Calculated properties

Compound, Symmetry, System, experimental value, Theory, Remark, Result
Be1 P2 Sr2, Cmc2_1, "P(Be)⁰, calculated in a cell of 30 atoms", -, HSE06, -, calculated widest gap near the Fermi level 0.621 eV; calculated gap between filled and empty levels 0.000 eV
ordered Sn0.125Ge0.125Si0.75, Amm2, "C(Ge), 1-in-4 replacement", -, HISS, -, calculated widest gap near the Fermi level 0.606 eV; calculated gap between filled and empty levels 0.606 eV
barium orthogermanate, P2_1/m, -, -, HSE06, -, calculated widest gap near the Fermi level 5.540 eV; calculated gap between filled and empty levels 5.540 eV
Mn1 Ni1 O6 Sc2, P2_1/c, "V(Ni)⁰, calculated in a cell of 40 atoms", -, r2SCAN0, not the ground state; doubtful, calculated widest gap near the Fermi level 1.688 eV
delafossite CuAlO2, R-3m, "Fe substituting for Cu, 25% Fe", -, BLYP, -, calculated widest gap near the Fermi level 0.283 eV; calculated gap between filled and empty levels 0.000 eV
Ca3 F2 Sn1, Cmcm, -, -, AM05, -, calculated widest gap near the Fermi level 0.973 eV; calculated gap between filled and empty levels 0.973 eV
monoclinic tungsten trioxide, P2_1/c, "Sc(W) (site 1 of 2), 1-in-8 replacement", undoped WO3 (P21/c): band gap = 2.72 eV, HSE06, -, calculated widest gap near the Fermi level 1.109 eV; calculated gap between filled and empty levels 0.607 eV; largest spin moment on one atom 0.644 μB
magnesium silicide, Fm-3m, -, "band gap = 0.77 eV (antifluorite, 0 K, indirect)", optB88-vdW, -, calculated widest gap near the Fermi level 0.395 eV; calculated gap between filled and empty levels 0.395 eV